| Crystal | System | Method | Remark | Result |
|---|---|---|---|---|
| dissociation of adsorbed SiClOC(CH$_{3}$)(CHC(CH$_{3}$)(O)) into adsorbed acetylacetonate (acac) and adsorbed SiCl on the Co/Si-terminated (100) surface of CoSi | acac: acetylacetonate | rev-vdW-DF2 | the saddle has no imaginary mode on a rigid slab | length of the breaking O-Si bond in the transition state 2.92 Å; net Bader charge of the adsorbate at the transition state -1.22 e; ZPE correction to the forward barrier -0.02 eV |
| the reaction SiOCH3* → CH3O* + Si* on Si-terminated NbSi2(10-12) | - | rev-vdW-DF2 | - | length of the breaking O-Si bond in the transition state 1.89 Å; modulus of the imaginary harmonic frequency of the transition structure on a rigid slab 61 1/cm; net Bader charge of the adsorbate at the transition state -0.44 e; ZPE correction to the forward barrier -0.02 eV |
| the reaction SiIOH* → OH* + SiI* on Si-terminated tetragonal WSi2(112) | - | rev-vdW-DF2 | - | length of the breaking O-Si bond in the transition state 1.77 Å; modulus of the imaginary harmonic frequency of the transition structure on a rigid slab 121 1/cm; net Bader charge of the adsorbate at the transition state -0.29 e; ZPE correction to the forward barrier -0.02 eV |
| dissociation of adsorbed SiH$_{3}$OC(CH$_{3}$)(CHC(CH$_{3}$)(O)) into adsorbed acetylacetonate (acac) and adsorbed SiH$_{3}$ on the Co/Si-terminated (110) surface of CoSi$_{2}$ | acac: acetylacetonate | rev-vdW-DF2 | it probably has a faster way to split | length of the breaking O-Si bond in the transition state 1.98 Å; modulus of the imaginary harmonic frequency of the transition structure on a rigid slab 285 1/cm; net Bader charge of the adsorbate at the transition state -1.99 e; ZPE correction to the forward barrier -0.07 eV |